First-principles data

[AM05] HfSnS₄ [Pc], (010) surface, 18.9 Å thin film (remark: doubtful: it includes the strain energy of another functional's geometry): specific surface energy = 0.45 J/m^2